Computed values

Within WC, tetragonal NbCo2Fe (#123) (remark: not the ground state) is found to have a magnetic moment of 1.26 μB/atom.
Within TM, trigonal VSn2S4Se2 (#164) is found to have a N(E) within ~0.2 eV of E_F of 0.412 states/eV per atom, a DOS spin polarization near E_F of 87.09 % and a largest on-site spin moment of 1.349 Bohr magnetons.
Within DFT (r2SCAN), A15 V3Pt (-2% biaxial strain in the (001) plane) is found to have a crystallographic density D_x of 10.82 g cm⁻³, a ⟨d_NN⟩ of 2.424 Å, a minimum distance from Pt to its nearest neighbors of 2.629 Å, a distance from platinum to the furthest atom in its first coordination sphere of 2.689 Å and a strain perpendicular to the (001) plane of 1.330 %.
As measured, unstrained NaTaO3 (perovskite, Pnma) has a band gap of 4.0 eV (powder, solid-state synthesis at 850 °C). Within PBEsol+U, NaTaO3 (Pm-3m) (on the lattice of NaUO3) is found to have a calculated minimum direct energy gap of 2.323 eV.
monoclinic LiCrO2 (lithium chromium oxide) (#12) (+1.5% biaxial strain in the (001) plane) was studied in DFT-PBEsol, where its calculated electronic band gap equals 1.30 eV.
triclinic C12H11Cl3CoN6 (#2) (at 2 GPa) was studied in r2SCAN+rVV10, where its largest on-site spin moment equals 2.451 Bohr magnetons.
Within r2SCAN+SOC, tetragonal Zn4Sb2S (#139) is found to have a volume per atom of 22.4 Å3/atom.
orthorhombic In3GaP2Bi2 (#38) was studied in MVS, where its calculated electronic band gap equals 0.00 eV.